Computed values

Formula, Symmetry, Theory, Remark, vL (polycrystal) [km/s], Polycrystalline shear wave velocity [km/s], Debye temperature ΘD from the average sound velocity [K]
AsMg2Sb3Sr4, "Cm, monoclinic", DFT (PBEsol), -, 3.865, 2.218, 231.2
CuLa2Pd, "Fm-3m, cubic", MACE-MPA-0 (machine-learned potential), -, 3.168, 1.455, 167.5
AgPdZr4, "Cmmm, orthorhombic", DFT (PBEsol), -, 4.766, 2.332, 287.3
AlFe2La, "R-3m, rhombohedral", DFT (PBEsol), -, 4.714, 2.440, 306.8
AsGeTa, "P3212, trigonal", DFT (r2SCAN), -, 4.855, 2.686, 350.8
AsAuMg2, "Fm-3m, cubic", MACE-MPA-0 (machine-learned potential), -, 3.385, 1.137, 144.2
Cs2NaTaTeSe3, Cm, DFT (PBEsol), -, 2.118, 1.102, 111.4
CaMg6N6Sr2, "P-31m, trigonal", DFT (PBEsol), -, 7.556, 4.603, 630.0
CuLaMg2, "F-43m, cubic", MACE-MPA-0 (machine-learned potential), -, 3.840, 1.891, 221.7
CoFePt2, "I-4m2, tetragonal", DFT (PBEsol), not the ground state, 4.811, 2.347, 333.1
Fe3Ge2Mo3, "R32, rhombohedral", DFT (PBEsol), -, 5.554, 2.681, 380.8
GeSiSn2, "Cm, monoclinic", DFT (PBEsol), -, 3.962, 2.109, 250.7
BiIrTi6, "Pm-3, cubic", HISS, -, 5.372, 2.745, 358.3
Ag3NPd, "Pm-3m, cubic", SevenNet-l3i5 (machine-learned potential), -, 4.616, 2.082, 279.7
MgPdPt6, "Fm-3m, cubic", SG4, -, 4.433, 2.133, 290.6
Al2As3In, "Imm2, orthorhombic", DFT (PBEsol), -, 5.042, 2.799, 319.6